First-principles data

dissociation of adsorbed CCHCHCHC into adsorbed CCHCHCC and H on Ir(211)
functional: harmonic transition-state theory on r²SCAN+rVV10//rev-vdW-DF2
remark: the same calculation in rev-vdW-DF2 missed its lab check on barriers
lg(k_fwd/s⁻¹) at 200 °C: 6.8
lg(k_fwd/s⁻¹) at 300 °C: 7.9
lg(k_fwd/s⁻¹) at 400 °C: 8.7
log10 of the reverse rate constant in s⁻¹ at 300 °C, per site at unit coverages: 5.2

bond-breaking step N2H4* → NH2NH* + H* on chlorine-precovered rhodium (111), 6.0 Cl nm⁻², supercell area of 1.01 nm²
functional: harmonic transition-state theory on RPBE//rev-vdW-DF2
lg(k_fwd/s⁻¹) at 200 °C: 2.4
lg(k_fwd/s⁻¹) at 300 °C: 4.4
lg(k_fwd/s⁻¹) at 400 °C: 5.8
log10 of the reverse rate constant in s⁻¹ at 300 °C, per site at unit coverages: 6.2

CH3C(CH3)N* → CH3CN* + CH3* on N/Ti-terminated TiN(100)
functional: harmonic transition-state theory on RPBE//rev-vdW-DF2
lg(k_fwd/s⁻¹) at 200 °C: -4.7
lg(k_fwd/s⁻¹) at 300 °C: -1.6
lg(k_fwd/s⁻¹) at 400 °C: 0.5
log10 of the reverse rate constant in s⁻¹ at 300 °C, per site at unit coverages: 3.2

surface reaction H2O* + I* ⟶ HI* + OH* on the Mo(321) slab
functional: harmonic transition-state theory on RPBE//rev-vdW-DF2
log10(k_f/s⁻¹) at 200 °C, per site at unit coverages: 1.5
log10(k_f/s⁻¹) at 300 °C, per site at unit coverages: 3.3
log10(k_f/s⁻¹) at 400 °C, per site at unit coverages: 4.6
log10 of the reverse rate constant in s⁻¹ at 300 °C, per site at unit coverages: 9.6

reaction N2* → 2 N* on Si/Ti-terminated C54-TiSi2(131) (axes a < b < c)
functional: harmonic transition-state theory on rev-vdW-DF2
remark: this method missed its lab check on barriers
lg(k_fwd/s⁻¹) at 200 °C: 6.5
lg(k_fwd/s⁻¹) at 300 °C: 7.6
lg(k_fwd/s⁻¹) at 400 °C: 8.4
log10 of the reverse rate constant in s⁻¹ at 300 °C, per site at unit coverages: -13.2
log10 of the reactive sticking coefficient at 300 °C: -1.8

reaction Ni(iPr-amd)* → Ni(CH3CH(CH3)NC(CH3)NC(CH3)CH3)* + H* on Al/Ni-terminated NiAl(110), iPr-amd: N,N'-diisopropylacetamidinate
functional: harmonic transition-state theory on RPBE//rev-vdW-DF2
lg(k_fwd/s⁻¹) at 200 °C: 1.4
lg(k_fwd/s⁻¹) at 300 °C: 3.5
lg(k_fwd/s⁻¹) at 400 °C: 5.0
log10 of the reverse rate constant in s⁻¹ at 300 °C, per site at unit coverages: 12.6

CH3C(CH)C(CH2)CH2* → CH3C(C)C(CH2)CH2* + H* on the Al-terminated RuAl(100) surface
functional: harmonic transition-state theory on rev-vdW-DF2
remark: this method missed its lab check on barriers
lg(k_fwd/s⁻¹) at 200 °C: -1.4
lg(k_fwd/s⁻¹) at 300 °C: 1.1
lg(k_fwd/s⁻¹) at 400 °C: 2.8
log10 of the reverse rate constant in s⁻¹ at 300 °C, per site at unit coverages: 8.1

dissociation of Ti(cyclo[CCHCHCHCHCH])(C6H6)* into Ti(C6H6)* and cyclo[CCHCHCHCHCH]* on the Al-terminated Al3Ti(110) surface
functional: harmonic transition-state theory on RPBE//rev-vdW-DF2
lg(k_fwd/s⁻¹) at 200 °C: 12.6
lg(k_fwd/s⁻¹) at 300 °C: 12.6
lg(k_fwd/s⁻¹) at 400 °C: 12.6
log10 of the reverse rate constant in s⁻¹ at 300 °C, per site at unit coverages: 6.3

dissociation of adsorbed SiCl2I2 into adsorbed SiClI2 and an adsorbed Cl atom on Si-terminated PtSi(011) (axes b < a < c)
functional: harmonic transition-state theory on optB88-vdW//rev-vdW-DF2
remark: the same calculation in rev-vdW-DF2 missed its lab check on barriers; a pose with a barely broken bond is lower; further bonds break past the saddle
lg(k_fwd/s⁻¹) at 200 °C: 9.6
lg(k_fwd/s⁻¹) at 300 °C: 10.2
lg(k_fwd/s⁻¹) at 400 °C: 10.7

breakdown of CH2C(C)C(CH2)O already adsorbed on ruthenium (10-11) into CH2CO* and CH2CC*
functional: harmonic transition-state theory on rev-vdW-DF2
remark: this method missed its lab check on barriers
lg(k_fwd/s⁻¹) at 200 °C: 6.5
lg(k_fwd/s⁻¹) at 300 °C: 7.8
lg(k_fwd/s⁻¹) at 400 °C: 8.7
log10 of the reverse rate constant in s⁻¹ at 300 °C, per site at unit coverages: 5.4

surface reaction TaF2* + H* → TaF* + HF* on the Al-terminated Al3Ta(110) surface
functional: harmonic transition-state theory on rev-vdW-DF2
remark: this method missed its lab check on barriers; the saddle is only one stage's, and another may be higher; DFT didn't follow the whole path
log10(k_f/s⁻¹) at 200 °C, per site at unit coverages: -5.6
log10(k_f/s⁻¹) at 300 °C, per site at unit coverages: -2.3
log10(k_f/s⁻¹) at 400 °C, per site at unit coverages: 0.0
log10 of the reverse rate constant in s⁻¹ at 300 °C, per site at unit coverages: 10.5

Cl transfer from ScCp2Cl* to Al(C2H5)2* to form ScCp2* and Al(C2H5)2Cl* on Al/Sc-terminated Al3Sc(111)
functional: harmonic transition-state theory on rev-vdW-DF2
remark: this method missed its lab check on barriers; the path may rise further; only an estimate, as no saddle converged
log10(k_f/s⁻¹) at 200 °C, per site at unit coverages: 5.8
log10(k_f/s⁻¹) at 300 °C, per site at unit coverages: 6.7
log10(k_f/s⁻¹) at 400 °C, per site at unit coverages: 7.4
log10 of the reverse rate constant in s⁻¹ at 300 °C, per site at unit coverages: 7.1